Calculated properties

reaction Ir(MeCp)(cod)(g) + 28 HCOOH(g) → Ir(s) + 42 CO(g) + 47/2 H2(g) + 14 H2O(g), cod: 1,5-cyclooctadiene by optB88-vdW//rev-vdW-DF2 (remark: this method missed its lab check, putting depositions too far uphill) -> electronic reaction energy 42.39 eV, reaction free energy with each gas at 1 bar (200 °C) 0.80 eV, reaction free energy with each gas at 1 bar (300 °C) -6.37 eV, reaction free energy with each gas at 1 bar (400 °C) -13.56 eV
reaction 7/3 Al(CH3)3(g) + TiF4(g) → TiAl(s) + 4/3 AlF3(g) + 7/2 C2H6(g) by RPBE//rev-vdW-DF2 (remark: this method missed its lab check, putting depositions too far uphill) -> electronic reaction energy -1.82 eV, reaction free energy with each gas at 1 bar (200 °C) -1.68 eV, reaction free energy with each gas at 1 bar (300 °C) -1.70 eV, reaction free energy with each gas at 1 bar (400 °C) -1.71 eV
reaction 1/4 [CuCl]4(g) + 1/2 N2H4(g) → Cu(s) + 1/2 NHNH(g) + HCl(g) by rev-vdW-DF2 (remark: this method missed its lab check, putting depositions too far uphill) -> electronic reaction energy 0.54 eV, reaction free energy with each gas at 1 bar (200 °C) -0.02 eV, reaction free energy with each gas at 1 bar (300 °C) -0.10 eV, reaction free energy with each gas at 1 bar (400 °C) -0.19 eV
overall reaction W(C6H6)2(g) + 2 SiH4(g) = WSi2(s) + 2 C6H6(g) + 4 H2(g) by rev-vdW-DF2 (remark: this method missed its lab check, putting depositions too far uphill) -> electronic reaction energy -3.88 eV, reaction free energy with each gas at 1 bar (200 °C) -5.61 eV, reaction free energy with each gas at 1 bar (300 °C) -5.95 eV, reaction free energy with each gas at 1 bar (400 °C) -6.30 eV
reaction Rh(acac)(CO)2(g) + 6 HCOOH(g) → Rh(s) + 13 CO(g) + 13/2 H2(g) + 3 H2O(g), acac: acetylacetonate by rev-vdW-DF2 (remark: this method missed its lab check, putting depositions too far uphill) -> electronic reaction energy 14.23 eV, reaction free energy with each gas at 1 bar (200 °C) 1.70 eV, reaction free energy with each gas at 1 bar (300 °C) -0.48 eV, reaction free energy with each gas at 1 bar (400 °C) -2.66 eV
the reaction MoO2Br2(g) + 3 HCOOH(g) → Mo(s) + 3 CO2(g) + 2 HBr(g) + 2 H2O(g) by optB88-vdW//rev-vdW-DF2 (remark: this method missed its lab check, putting depositions too far uphill) -> electronic reaction energy 0.87 eV, reaction free energy with each gas at 1 bar (200 °C) -1.08 eV, reaction free energy with each gas at 1 bar (300 °C) -1.44 eV, reaction free energy with each gas at 1 bar (400 °C) -1.80 eV
overall reaction TiI4(g) + 4 SiH2Cl2(g) = TiSi2(s) + 2 SiI2(g) + 8 HCl(g) by RPBE//rev-vdW-DF2 (remark: this method missed its lab check, putting depositions too far uphill) -> electronic reaction energy 8.44 eV, reaction free energy with each gas at 1 bar (200 °C) 5.11 eV, reaction free energy with each gas at 1 bar (300 °C) 4.46 eV, reaction free energy with each gas at 1 bar (400 °C) 3.81 eV
reaction 3 RhCp(CO)2(g) + 4 SiH3CH3(g) → Rh3Si4(s) + 19/5 CpH(g) + 6 CO(g) + 81/10 H2(g) by r2SCAN+rVV10//rev-vdW-DF2 (remark: this method missed its lab check, putting depositions too far uphill) -> electronic reaction energy 2.87 eV, reaction free energy with each gas at 1 bar (200 °C) -4.19 eV, reaction free energy with each gas at 1 bar (300 °C) -5.46 eV, reaction free energy with each gas at 1 bar (400 °C) -6.73 eV
reaction Ru(tmm)(CO)3(g) + 2 O3(g) → Ru(s) + 2 CO2(g) + 5 CO(g) + 3 H2(g), tmm: trimethylenemethane by rev-vdW-DF2 (remark: this method missed its lab check, putting depositions too far uphill) -> electronic reaction energy -9.72 eV, reaction free energy with each gas at 1 bar (200 °C) -15.05 eV, reaction free energy with each gas at 1 bar (300 °C) -16.02 eV, reaction free energy with each gas at 1 bar (400 °C) -16.97 eV
reaction 2 Ru(dmbd)(CO)3(g) + 3 SiCl4(g) + 4 H2(g) → Ru2Si3(s) + 4 CH3CCH(g) + 6 CO(g) + 12 HCl(g), dmbd: 2,3-dimethylbutadiene by optB88-vdW//rev-vdW-DF2 (remark: this method missed its lab check, putting depositions too far uphill) -> electronic reaction energy 19.79 eV, reaction free energy with each gas at 1 bar (200 °C) 9.11 eV, reaction free energy with each gas at 1 bar (300 °C) 7.11 eV, reaction free energy with each gas at 1 bar (400 °C) 5.12 eV
the reaction Ta(CH3)3Cl2(g) + Si2Cl6(g) + 11/2 H2(g) → TaSi2(s) + 3 CH4(g) + 8 HCl(g) by RPBE//rev-vdW-DF2 (remark: this method missed its lab check, putting depositions too far uphill) -> electronic reaction energy 1.60 eV, reaction free energy with each gas at 1 bar (200 °C) -0.35 eV, reaction free energy with each gas at 1 bar (300 °C) -0.80 eV, reaction free energy with each gas at 1 bar (400 °C) -1.23 eV
reaction 4 CoAl(s) + CoH(PF3)4(g) → 4 AlF3(s) + Co2P(s) + 3 CoP(s) + 1/2 H2(g) by r2SCAN+rVV10//rev-vdW-DF2 (remark: this method missed its lab check, putting depositions too far uphill) -> electronic reaction energy -21.14 eV, reaction free energy with each gas at 1 bar (200 °C) -19.89 eV, reaction free energy with each gas at 1 bar (300 °C) -19.63 eV, reaction free energy with each gas at 1 bar (400 °C) -19.37 eV